Calculated properties

* a-InGaZnO4 model prepared by cooling at 3 K/ps, In atom (bonded to 6 O; 3.40 Å from the defect) at an O vacancy holding one H (charge +1; as H on metal; the missing O was bonded to 2 Ga and 1 Zn; nearest metals Ga at 1.8 Å, Ga at 2.0 Å, Zn at 2.7 Å, Zn at 2.9 Å and Zn at 3.2 Å): r²SCAN (remark: not checked against measurements; a learned potential made the glass; without the cell's charged background, about 0.2 eV higher per unit of positive charge; with the core hole its sign may differ) initial-state In 1s binding-energy shift (relative to its element's mean in the defect-free film) -0.13 eV, initial-state In 1s binding-energy shift (relative to the same atom without the defect) 0.03 eV